First-principles data

At the DFT-r2SCAN level, Mg2CrMoO8 [Amm2] (remark: doubtful: it includes the strain energy of another functional's geometry) shows an E_f of -2.38 eV/atom.
At the DFT-PBEsol level, a (100) slab of NbAsP [C2/m] (slab thickness = 7.9 Å) shows a vacuum work function of 3.81 eV.